rutile-type IrO2(100) slab, slab thickness = 6.8 Å by BLYP → N(E) within ~0.2 eV of E_F 0.828 states/eV per atom
RuIr [P-6m2], (11-20) surface, 6.8 Å film by DFT (PBEsol) → N(E) within ~0.2 eV of E_F 1.442 states/eV per atom
LiMg2Sn [Cm], (010) surface, 8.1 Å film by DFT-LDA → N(E) within ~0.2 eV of E_F 0.219 states/eV per atom
rock-salt ZrN [Fm-3m] by DFT-LDA → N(E) within ~0.2 eV of E_F 0.329 states/eV per atom, Fermi velocity averaged over the Fermi surface 10.29 10⁵ m/s
ZnCd(11-20) slab [P-6m2, #187], slab thickness = 10.2 Å by PW91 → N(E) within ~0.2 eV of E_F 0.325 states/eV per atom
lacunar spinel GaMo4S8(001) slab [F-43m, #216], slab thickness = 14.7 Å by DFT (PBE) → N(E) within ~0.2 eV of E_F 0.435 states/eV per atom, spin polarisation near the Fermi level -18.94 %, largest on-site spin moment 0.133 μB
InAg(11-20) slab [P-6m2, #187], slab thickness = 9.5 Å by DFT (PBEsol) → N(E) within ~0.2 eV of E_F 0.344 states/eV per atom
Be [P63/mmc], (11-20) surface, 13.6 Å film by DFT (PBE) → N(E) within ~0.2 eV of E_F 0.083 states/eV per atom
W2Ni3Si [P63/mmc], (10-10) surface, 8.2 Å film by r2SCAN meta-GGA → N(E) within ~0.2 eV of E_F 1.075 states/eV per atom
CoPd [R-3m], (10-10) surface, 5.3 Å film by DFT (PBEsol) → N(E) within ~0.2 eV of E_F 1.174 states/eV per atom, spin polarisation near the Fermi level -70.86 %, largest on-site spin moment 2.052 μB
WZrSi(010) slab [Ima2, #46], slab thickness = 12.5 Å by WC → N(E) within ~0.2 eV of E_F 0.788 states/eV per atom
MnZn [Pm-3m] by DFT-LDA → N(E) within ~0.2 eV of E_F 0.597 states/eV per atom, Fermi velocity averaged over the Fermi surface 2.601 10⁵ m/s, spin polarisation near the Fermi level -62.23 %, largest on-site spin moment 2.663 μB; vs measured: Mn0.50Zn0.50 (alloy, β1, CsCl type, Pm-3m): ordered moment = 3.4 μB (for Mn, canted, total Mn moment, neutron diffraction)
Pt2Ni3, (100) film, about 8 Å thick ({211} on the underlying cubic axes) by DFT-LDA → N(E) within ~0.2 eV of E_F 1.686 states/eV per atom, spin polarisation near the Fermi level -60.85 %, largest on-site spin moment 0.803 μB
AlCo [P-6m2], (11-20) surface, 6.8 Å film by DFT (PBEsol) → N(E) within ~0.2 eV of E_F 0.949 states/eV per atom, spin polarisation near the Fermi level -31.64 %, largest on-site spin moment 1.013 μB
In2Na(10-11) slab [P6/mmm, #191], slab thickness = 13.8 Å by DFT (PBEsol) → N(E) within ~0.2 eV of E_F 0.453 states/eV per atom
InBP2 [P3m1] by DFT (PBEsol) → N(E) within ~0.2 eV of E_F 0.141 states/eV per atom, polycrystalline shear modulus in the Voigt-Reuss-Hill approximation 42.89 GPa, Young's modulus E in the Hill approximation 110.7 GPa, C11 123.2 GPa, C12 52.83 GPa, C13 54.97 GPa
CoFe [R-3m], (11-20) surface, 5.1 Å film by DFT (PBE) → N(E) within ~0.2 eV of E_F 1.183 states/eV per atom, spin polarisation near the Fermi level -69.37 %, largest on-site spin moment 2.925 μB
CoCuAl3 [P3m1], (11-20) surface, 8.1 Å film by optB86b-vdW → N(E) within ~0.2 eV of E_F 0.473 states/eV per atom
Zn2CuAg(110) slab [P4/mmm, #123], slab thickness = 4.3 Å by WC (remark: doubtful) → N(E) within ~0.2 eV of E_F 0.337 states/eV per atom
Mo2CrVN4 [P-3m1, #164] by DFT (PBE) (remark: doubtful) → N(E) within ~0.2 eV of E_F 0.600 states/eV per atom
Co, (111) film, about 10 Å thick by DFT-LDA (remark: doubtful: a missing or small moment may come from starting with too little spin, or none) → N(E) within ~0.2 eV of E_F 2.508 states/eV per atom
NiTi [P21/m], (010) surface, 6.0 Å film by DFT (PBEsol) → N(E) within ~0.2 eV of E_F 1.335 states/eV per atom
zinc-blende GaBi [F-43m], (110) surface, 6.7 Å film by vdW-DF-cx → N(E) within ~0.2 eV of E_F 0.131 states/eV per atom
NbTiHfN3(010) slab [Imm2, #44], slab thickness = 8.7 Å by vdW-DF → N(E) within ~0.2 eV of E_F 0.431 states/eV per atom
In4GaTe5 [C2/m] by DFT (PBEsol) → N(E) within ~0.2 eV of E_F 0.431 states/eV per atom
CoTiSi(100) slab [Pnma, #62], slab thickness = 9.2 Å by r2SCAN meta-GGA → N(E) within ~0.2 eV of E_F 0.699 states/eV per atom
Ta, (111) film, approximately 10 Å thick by DFT-LDA → N(E) within ~0.2 eV of E_F 1.152 states/eV per atom
Cu2ThSi2(100) slab [P4/nmm, #129], slab thickness = 4.1 Å by r2SCAN+SOC (remark: doubtful) → N(E) within ~0.2 eV of E_F 0.571 states/eV per atom
FeB, (001) film, about 8 Å thick, with Mn for the outermost Fe by DFT (PBEsol) → N(E) within ~0.2 eV of E_F 0.655 states/eV per atom, spin polarisation near the Fermi level -45.88 %, largest on-site spin moment 2.616 μB
Ir3Rh [I4/mmm] by DFT (PBE) → N(E) within ~0.2 eV of E_F 1.000 states/eV per atom, Fermi velocity averaged over the Fermi surface 5.593 10⁵ m/s
CaAlSi, (11-20) film, about 10 Å thick (on the ordered crystal's own axes) by DFT (PBEsol) → N(E) within ~0.2 eV of E_F 0.467 states/eV per atom
CrPtSb2(10-10) slab [P-3m1, #164], slab thickness = 3.6 Å by DFT (PBEsol) → N(E) within ~0.2 eV of E_F 0.642 states/eV per atom, spin polarisation near the Fermi level 37.35 %, largest on-site spin moment 3.342 μB